Computed values

When layered hexagonal (held flat) Al0.67Sc0.33N with Ga on 16.7% of the cation sites (clamped to the wurtzite phase's (0001) plane at 0% biaxial strain, one quasi-random Al24Sc16Ga8N48 cell) is calculated with r²SCAN+rVV10, the effective coordination number of Al is 3.4, the average bond length of Al is 1.851 Å, the effective coordination number of Sc is 4.3, the average bond length of Sc is 2.047 Å, the effective coordination number of Ga is 3.3 and the average bond length of Ga is 1.882 Å.

When an O atom (neighbours Ga at 1.86 Å (which has 4 O), Zn at 1.95 Å (4 O), In at 2.19 Å (5 O); H at 1.76 Å; 1.76 Å from the defect) with the most spin in its sphere at an O vacancy holding two H (charge +1; as two H on metals; the missing O was bonded to 2 In, 1 Ga and 1 Zn; nearest metals Ga at 1.7 Å, Zn at 2.0 Å, In at 2.6 Å, In at 2.9 Å and Ga at 3.1 Å) in InGaZnO$_4$ (amorphous, low density, 5.53 g/cm³) is calculated with HSE06 on r²SCAN geometries (remark: a learned potential made the glass; the structure isn't a minimum in HSE06; this form is never the stable one in HSE06), the s-like net spin within the atom's PAW radius is 0.014 electrons and the p spin population ρ$_p$ inside the atom's PAW sphere is 0.246 electrons.

We ran r²SCAN+rVV10 on wurtzite-structure Zn$_{0.67}$Mg$_{0.33}$O with 4.17% cation-site occupancy by aluminum and 2.08% charge-compensating metal-site vacancies (stress-free, one quasi-random Zn29Mg16Al2O48 cell) and found that its cell volume per cation is 23.27 Å3, its axial ratio c/a is 1.591 and its u$_{avg}$ (wurtzite internal parameter) is 0.3852.

We ran ωB97X-D3(BJ) on gaseous GeHBr (name: bromogermylene) and found that its zero-point energy E$_{ZP}$ is 0.186 eV.

When HCN on Ru(10$\bar{1}$1) is calculated with r²SCAN+rVV10//rev-vdW-DF2 (remark: the same calculation in rev-vdW-DF2 missed its lab check), the E$_{ads}$ (negative if bound) is -2.66 eV and the formation energy relative to CH$_4$(g), NH$_3$(g) and H$_2$(g) is 0.92 eV.

When an O atom (neighbours Ga at 1.82 Å (which has 3 O), Ga at 1.87 Å (4 O), Zn at 1.96 Å (4 O); 2.89 Å from the defect) at an O vacancy (charge +1; the missing O was bonded to 3 Ga; nearest metals Ga at 1.7 Å, Ga at 1.9 Å, Ga at 2.2 Å, Ga at 3.4 Å and Ga at 3.5 Å) in amorphous In-Ga-Zn oxide (In:Ga:Zn = 1:3:2) is calculated with HSE06 on r²SCAN geometries (remark: not checked against measurements; a learned potential made the glass; this form is never the stable one in HSE06), the isotropic hyperfine interaction constant of the ¹⁷O nucleus is -32.6 MHz, the principal ¹⁷O HFCC (smallest in magnitude) is -20.8 MHz, the intermediate-magnitude ¹⁷O A-tensor principal component is -21.5 MHz and the principal ¹⁷O HFCC (largest in magnitude) is -55.7 MHz.

We ran r2SCAN on a regular Si-O bond near the interface of SiO2 on the polar faces of 4H-SiC (0.1 Å into the amorphous SiO2 from interface 1, the Si face, (0001), of 4H-SiC against SiO2, total charge 0, reaction: Si-O + H2O → Si-OH + H-O) (remark: one path at one site in one model; the bonds that change differ from those named; more than one step, with one saddle converged; not checked against measurements) and found that its relative energy of the transition state (zero: separated neutral site and H$_2$O gas molecule) is 2.27 eV.

When H2O adsorbed on bare GaP(110) (coverage 0.80 per nm², intact) is calculated with ωB97M-V//r²SCAN+rVV10 (remark: the same calculation in r2SCAN+rVV10 missed its lab check), the adsorption energy E$_{ads}$ (negative = exothermic) is -1.04 eV.

We ran rev-vdW-DF2 on carbon diffusion from below toward the Ir(111) surface (1.7 C atoms/nm², from its most stable site 2.15 to 4.3 Å deep to that up to 2.15 Å deep) and found that its overall activation barrier E$_a$ (not ZPE-corrected) is 2.33 eV, its zero-point energy (ZPE) contribution to the activation barrier is 0 eV and its pre-exp. factor (300 °C) is 6.9e+12 s⁻¹.

We ran HISS on Pb on the Si site (Pb$_{\mathrm{Si}}$) in α-quartz O$_2$Si in P3$_2$21, No. 154 (net spin 1 μB at charge -1 and 0 μB at charge -2) (remark: such values missed their lab check) and found that its reorganization energy in charge state -1, from the optimized geometry of charge state -2 is 2.09 eV and its reorganization energy in charge state -2, from the optimized geometry of charge state -1 is 1.93 eV.

When the reaction Ti(N(CH3)2)2N* → Ti(N(CH3)2)N* + N(CH3)2* on N/Ti-terminated TiN(100) is calculated with rev-vdW-DF2 (remark: this method missed its lab check), the E$_{TS}$ − E$_{IS}$, with the adsorbed reactant as initial state is 1.92 eV.

When a free-standing (100) film of 3 cation layers cut from θ (C2/m) Al2O3 (indexed on a 11.8 × 2.9 × 5.6 Å cell, bare) is calculated with r²SCAN+rVV10 (remark: this method missed its lab check), the expansion (+) or contraction (−) of the 1–2 cation layer spacing relative to bulk (numbering starts at the face with the higher vacuum level) is 3.2 % and the expansion (+) or contraction (−) of the 2–3 cation layer spacing relative to bulk (numbering starts at the face with the higher vacuum level) is 0.1 %.